Simulation summary

We ran HISS on rhombohedral Al3 As5 B1 In1(11-20) in R3m (slab thickness = 5.9 Å) (remark: doubtful: it includes the strain energy of another functional's geometry) and found that its γ<sub>surf</sub> is 0.6 J m-2.
When trigonal N4 Nb2 Ta1 V1(11-20) in P3m1 (slab thickness = 5.8 Å) is calculated with optPBE-vdW, the magnetic moment is 0.1 μB per atom.
We ran DFT (r2SCAN) on an Ag dopant on a Ni site in cubic Cu1 In1 Ni4 in F-43m (substitution level 1/16) (remark: not the ground state; doubtful) and found that its energy of substitution is 1.1 eV.
We ran hybrid DFT (HSE06) on the (001) surface of LaNiGe2 in Pnma (15.7 Å film) (remark: doubtful: it includes the strain energy of another functional's geometry) and found that its γ<sub>surf</sub> is 1.2 J m-2.
We ran TM on a Sn dopant on an Al site in hexagonal Al1 C2 Nb2 W1 in P6<sub>3</sub>mc (substitution level 1/8) (remark: doubtful: it includes the strain energy of another functional's geometry) and found that its energy of substitution is 0.5 eV.
When YScRu3Ni in R3m is calculated with DFT (r2SCAN), the DOS within ~0.4 eV of E<sub>F</sub> is 0.789 states/eV per atom and the mixing enthalpy with respect to R-3m Sc<sub>2</sub>Ru<sub>3</sub>Ni and R-3m Y<sub>2</sub>Ru<sub>3</sub>Ni is 11.13 meV per atom.
We ran DFT (r2SCAN) on rhombohedral As3 S1 Sc8 Te4 in R-3m and found that its DOS within ~0.4 eV of E<sub>F</sub> is 0.472 states/eV per atom.
We ran hybrid DFT (HSE06) on the (001) surface of LuB12 in Fm-3m (7.4 Å film) and found that its work function Φ is 5.3 eV. In experiments on LuB12 (phase not stated), the work function is 4.3 eV (compact sample, effective value at 1900 K, thermionic emission).
When a Pb dopant on a Ge site in orthorhombic CuGeO<sub>3</sub> in Pmma (substitution level 1/8) is calculated with r²SCAN+D3(BJ) (remark: not the ground state), the max. atomic spin moment m<sub>s</sub> is 0.712 μB.
We ran r²SCAN+D3(BJ) on tetragonal As1 O5 Ta1(100) in P4/n (slab thickness = 16.6 Å) and found that its γ<sub>surf</sub> is 1.4 J m-2.
We ran PET-OMat-S+D3(BJ) (machine-learned potential) on InSbS in C2/m and found that its polycrystalline shear modulus in the Voigt-Reuss-Hill approximation is 12.16 GPa, its E<sub>VRH</sub> is 30.46 GPa and its Hill-averaged Poisson ratio is 0.253.
When tetragonal Nb5 Se4 in I4/m is calculated with DFT (LDA), the DOS within ~0.2 eV of E<sub>F</sub> is 0.574 states/eV per atom.